Computed values

A (10-10) film of In2PdLa3Mg3 (around 13 Å in thickness, indices relative to the ordered structure's axes, outermost In exchanged for Al) was studied in r²SCAN, where its work function equals 2.92 eV.
The (100) surface of Ga2MoTa2 in P4/mbm, tetragonal (slab thickness = 6.7 Å) was studied in PBEsol, where its work function equals 4.54 eV.
Within PBEsol, the (001) surface of ReNaF6 in Fm-3m, cubic (slab thickness = 12.6 Å) is found to have a work function of 5.78 eV.
The (110) surface of HgSb2 in I41/amd, tetragonal (slab thickness = 6.2 Å) was studied in r²SCAN, where its work function equals 4.49 eV.
Within r²SCAN, the (110) surface of CuNi8 in I4/mmm, tetragonal (slab thickness = 10.4 Å) is found to have a work function of 4.89 eV.
Within PBEsol, the (100) surface of Mo4Zr in I4/m, tetragonal (slab thickness = 14.3 Å) is found to have a work function of 4.33 eV.
The (100) surface of Hf3Si2 in P4/mbm (17.4 Å film) was studied in r²SCAN, where its work function equals 3.85 eV.
Within r²SCAN, a (010) film of Pt2Ti (t ≈ 8 Å, outermost Pt atoms replaced with Ag) (remark: doubtful) is found to have a work function of 4.14 eV.
The (10-10) surface of RuY6Sb2 in P-62m, hexagonal (slab thickness = 14.1 Å) was studied in WC, where its work function equals 2.40 eV.
The (110) surface of MgZrRuRh in F-43m (4.5 Å film) was studied in HSE06, where its work function equals 4.15 eV.
The (100) surface of PtNb8 in I4/mmm, tetragonal (slab thickness = 9.7 Å) was studied in HSE06, where its work function equals 3.53 eV.
The (100) surface of MoTi4C4 in I4/m, tetragonal (slab thickness = 13.5 Å) was studied in r2SCAN+SOC, where its work function equals 3.78 eV.
The (010) surface of Ni3AgSn2Bi in Cm (6.3 Å film) was studied in r2SCAN+rVV10, where its work function equals 4.47 eV.
Within rev-vdW-DF2, the (001) surface of TaTi2Ge6 in C222, orthorhombic (slab thickness = 13.5 Å) is found to have a work function of 4.08 eV.
A (010) film of YbF3 (about 10 Å thick) was studied in PBEsol, where its work function equals 8.36 eV.
Within PBEsol, a sheet of Sn3CuO4 (remark: doubtful) is found to have a work function of 4.65 eV.
The (110) surface of AuRuTa in I4mm, tetragonal (slab thickness = 11.7 Å) was studied in N12, where its work function equals 4.48 eV.
Within LDA, the (100) surface of ordered Zr0.25Ti0.75N in I4/mmm, tetragonal (slab thickness = 8.6 Å) is found to have a work function of 2.97 eV.
Within PBEsol, the (010) surface of Pt5Cr in Cmmm, orthorhombic (slab thickness = 17.5 Å) is found to have a work function of 5.46 eV.
Within r²SCAN, the (10-11) surface of CoIr in R-3m, rhombohedral (slab thickness = 6.8 Å) (remark: doubtful: this method may have relaxed the cell to another structure than the given one) is found to have a work function of 4.96 eV.
The (111) surface of Sc6Mg2N in Fm-3m, cubic (slab thickness = 15.7 Å) was studied in PBEsol, where its work function equals 3.99 eV.
The (110) surface of Pt3Pd2 in I4/mmm (7.8 Å film) was studied in r²SCAN, where its work function equals 5.40 eV.
The (100) surface of In2Au2La in I4/mmm, tetragonal (slab thickness = 8.7 Å) was studied in SOGGA, where its work function equals 3.99 eV.
The (100) surface of tetragonal CrB in I41/amd (5.8 Å film) was studied in r²SCAN (remark: doubtful), where its work function equals 4.66 eV. Experimentally, CrB (Cmcm) has a work function of 3.03 eV (298 K).
Within r²SCAN, the (11-20) surface of Zn2Rh3Sb in P-3m1, trigonal (slab thickness = 4.3 Å) is found to have a work function of 4.67 eV.
The (100) surface of UVC2 in Pnma (13.8 Å film) was studied in PBEsol, where its work function equals 3.52 eV.
Within PBEsol, the (100) surface of CuPtSc in I4mm, tetragonal (slab thickness = 5.0 Å) is found to have a work function of 3.89 eV.
Within PBEsol, the (111) surface of RhNi3 in Pm-3m (6.2 Å film) is found to have a work function of 5.15 eV.
Within HISS+SOC, a (100) film of IrY2Si2 (roughly 13 angstroms thick, using the ordered phase's crystallographic axes) is found to have a work function of 3.50 eV.
The (110) surface of Ni4PdSc5 in P4/mmm, tetragonal (slab thickness = 8.9 Å) was studied in AM05, where its work function equals 2.84 eV.
Within r2SCAN+SOC, the (11-20) surface of PtLuP in P-6m2, hexagonal (slab thickness = 4.1 Å) is found to have a work function of 4.12 eV.
The (010) surface of IrZr2P in P21/m, monoclinic (slab thickness = 3.8 Å) was studied in SG4, where its work function equals 3.56 eV.